First-principles data

Q: What does r²SCAN give for orthorhombic Cu2GaF6 (space group #58)?
A: The volume is 12.6 Å³ per atom.

Q: What does HSE06 give for trigonal Cs3RbCo2Cl8 (space group #164)?
A: The theoretical band gap is 4.66 eV.

Q: What does HSE06 give for rhombohedral Sr3CaMnO6 (space group #167)?
A: The sizes of the largest moments within atomic spheres (Mn) is 2.70 μB.

Task: estimate the r²SCAN result for orthorhombic TiRh (space group #63).
Answer: formation energy -0.81 eV per atom
When TiRh (phase not stated) is measured, the formation enthalpy is -143 kJ/mol (calorimetry at 1400 K, high-temperature mixing calorimetry).

Task: estimate the r²SCAN+rVV10 result for triclinic (C10H10N2)(C4O4) (space group #2).
Answer: mean Bader basin volume (C) 9.5 Å³, mean Bader basin volume (H) 4.3 Å³, mean Bader basin volume (O) 17.0 Å³ and mean Bader basin volume (N) 13.1 Å³

Task: estimate the HSE06 result for monoclinic Eu(NH3)2Br2 (space group #12).
Answer: theoretical least direct gap 2.79 eV

Task: estimate the r²SCAN result for tetragonal Pt12ZnSn3 (space group #123).
Answer: formation energy -0.39 eV per atom

Q: What does r²SCAN+rVV10 give for monoclinic Li3CmI6 (space group #5)?
A: The sizes of spin moments (with spin-orbit coupling, Cm) is 6.66 μB and the net spin moment (with spin-orbit coupling) is 6.84 μB per formula unit.